Compound, Symmetry, Case, Functional, Remark, Result
Pd5Ni5Fe2, #47, "Pmmm-ordered, unlike-pair fraction 67%", BEEF-vdW, -, mean density of states in a window of roughly ±0.4 eV centred on EF 0.979 states/eV per atom; spin polarization around the Fermi energy -62.15 %; largest on-site spin moment 3.152 μB
Mo2Zr3HfSi4, #71, -, PET-OMat-S (machine-learned potential), -, bulk modulus 159 GPa
NiSiP2, #115, C222 ordering, r2SCAN meta-GGA, -, mean density of states in a window of roughly ±0.4 eV centred on EF 0.396 states/eV per atom; relative energy vs. P-4m2 ordering 0.000 meV atom⁻¹
ordered K0.25Rb0.75I, #65, -, DFT (PBEsol), -, bulk modulus 11 GPa
Zn2SnSe4, I-4, -, mBJ, -, hole conductivity effective mass (directional harmonic mean) 0.432 m_0
double perovskite barium nickel tungstate, -, -, DFT (PBEsol), -, ν_VRH 0.284; longitudinal wave speed cL in a polycrystal 5.595 km/s; transverse sound velocity vt of the polycrystalline aggregate 3.074 km/s; Debye temperature ΘD from the average sound velocity 435.6 K
VWMoPd, P4/nmm, -, AM05, doubtful: it includes the strain energy of another functional's geometry, relative energy vs. I4mm ordering 40.88 meV atom⁻¹
TaTiHf2O8, #12, -, MGGAC, -, magnetic moment per atom 0.08 μ_B/atom